Simulation summary

compound  space group  functional  remark  bulk modulus B [GPa]  lab value
InS  I4/mmm  r2SCAN  -  66  -
NiV4S8  C2/m, #12  r2SCAN  In frozen waves, with the same functional and other k-points, the mode nearest to the one at 245i cm⁻¹ lies at 286i, so that frequency is doubtful  65  -
Sr3NbO6  P21/c, #14  r2SCAN  In frozen waves, with the same functional and other k-points, the mode nearest to the one at 229i cm⁻¹ lies at 209i, so that frequency is doubtful; In frozen waves, with the same functional and other k-points, the mode nearest to the one at 166i cm⁻¹ lies at 147i, so that frequency is doubtful; In frozen waves, with the same functional and other k-points, the mode nearest to the one at 162i cm⁻¹ lies at 147i, so that frequency is doubtful  105  -
WO3  P63cm, #185  r2SCAN  -  132  WO3 (P21/c): bulk modulus = 27 GPa
SrC2O4·H2O  P-1, #2  r2SCAN  -  22  -
VMnAs  P4/nmm, #129  r2SCAN  -  113  -
La5Ge3  P63/mcm, #193  r2SCAN  -  52  -
Bi2NiMnO6  P21/c  r2SCAN+U  -  134  -